crystal	space group	system	theory	remark	result	observed
monoclinic FeCoPt intermetallic	#12	+1% isotropic strain within the (100) plane	rSCAN	-	net spin moment 1.72 Bohr magnetons per atom	-
trigonal ZrTi2N3 (zirconium titanium nitride)	#164	at 7.5 gigapascals	DFT (PBEsol)	-	softest optical mode frequency at q = 0 (negative if unstable) 181.4 cm^-1	-
rhombohedral Mn2PBr	#160	at 3 gigapascals	rev-vdW-DF2	doubtful	density of electronic states g(E) within roughly 0.2 eV on either side of the Fermi level 0.549 states/eV per atom; spin polarisation near the Fermi level -18.02 %	-
tetragonal ordered AlP0.5As0.5	#115	-	PET-OMAD-S (machine-learned potential)	-	formation enthalpy -0.49 eV atom⁻¹	-
tetragonal Fe4Pt5Ni7 intermetallic	#115	shear strain of +3% between the [100] and [001] directions	DFT (PBEsol)	-	density of electronic states g(E) within roughly 0.4 eV on either side of the Fermi level 0.902 states/eV per atom; spin polarisation near the Fermi level -51.03 %; maximum local spin moment 3.024 Bohr magnetons; strain energy 4.531 meV per atom; shear stress τ 3.963 GPa	-
Nb3CS2	P-3m1	at 6 GPa	DFT (PBE)	-	density of electronic states g(E) within roughly 0.4 eV on either side of the Fermi level 0.680 states/eV per atom	-
ZrSi2-type HfSi2	-	-	vdW-DF	-	density of electronic states g(E) within roughly 0.2 eV on either side of the Fermi level 0.295 states/eV per atom	-
MgScGaO4	R3m	+1% uniaxial strain along [0001]	DFT (PBEsol)	-	strain averaged over the two transverse directions -0.288 %	-
NaSr2NbS6	Fm-3m	-	DFT-LDA	doubtful: it includes the strain energy of another functional's geometry	formation enthalpy -1.16 eV atom⁻¹	-
tetragonal YSi2NbO8	#82	-	DFT (PBE)	-	formation enthalpy -2.79 eV atom⁻¹	-
orthorhombic HfO2 (hafnium oxide)	#29	uniaxially strained by +2.4% along [100], zero transverse strain	DFT (PBEsol)	-	computed VBM–CBM gap 4.35 eV	unstrained HfO2 (phase not stated): band gap = 5.68 eV (approximate value)
orthorhombic Y3Ni2GeSi	#57	-	DFT (PBE)	-	maximum local spin moment 0.000 Bohr magnetons	-
tetragonal CoNiGeSi	#99	-3% isotropic strain within the (100) plane	DFT (PBEsol)	-	lattice constant c 4.635 Å; crystallographic density D_x 7.710 g/cm³; avg. NN distance r_NN 2.292 Å; distance from cobalt to the closest atom in its first coordination shell 2.315 Å; longest Co bond length in the first coordination shell 2.690 Å; lattice strain Δd/d_0 of the (100) planes 5.053 %	-
trigonal Cu2SbBr	#156	-	PET-OMat-S (machine-learned potential)	-	average volume per atom 23.0 Å³/atom	-
cubic Pb2ZrSnO6 (lead zirconium tin oxide)	#225	-	HSE06@PBE	-	computed minimum direct energy gap 3.678 eV	-
orthorhombic Sn2ZrTiO6 (tin zirconium titanium oxide)	#25	+3% [001] uniaxial strain	DFT (PBE)	-	computed minimum direct energy gap 1.726 eV	-
monoclinic W3MoGeSi7	#8	+2.4% isotropic strain within the (001) plane	r2SCAN meta-GGA	-	density of electronic states g(E) within roughly 0.4 eV on either side of the Fermi level 0.121 states/eV per atom; mean in-plane stress σ_∥ (positive = tensile) 11.37 GPa	-
orthorhombic ZrAl2Sn intermetallic	#25	-	DFT-LDA	doubtful: it includes the strain energy of another functional's geometry	formation enthalpy -0.22 eV atom⁻¹	-
HgCd3S2Se2	P3m1	-	Stillinger-Weber (force field)	-	K_0 58 GPa	-
trigonal Ge2SbGaTe5	#156	-	rVV10	-	lattice parameter a 4.272 Å; lattice constant c 17.07 Å; crystallographic density D_x 6.001 g/cm³; avg. NN distance r_NN 2.965 Å	-
rhombohedral Na2NbNO6	#155	at 10 gigapascals	DFT (PBEsol)	-	computed VBM–CBM gap 1.20 eV	-
cubic BaZrO3	#221	-1.5% isotropic strain within the (001) plane	AM05	-	strain energy 7.567 meV per atom; mean in-plane stress σ_∥ (positive = tensile) -5.747 GPa	-
Co3Fe2Ni	Pmm2	-	MACE-MPA-0 (machine-learned potential)	-	average volume per atom 11.3 Å³/atom	-
trigonal ZrSiC2	#156	ordered, space group P3m1, 38% unlike pairs	PET-OMAD-S (machine-learned potential)	-	G_VRH 52.56 GPa; Hill-averaged Young's modulus 142.2 GPa; maximum zone-centre vibrational frequency of the computational cell 811.8 cm^-1; relative energy vs. P63mc ordering -17.47 meV per atom	-